Simulation summary

Within DFT-r2SCAN, Sc2InSe (R-3m) is found to have a formation energy from the elements of -1.2 eV per atom.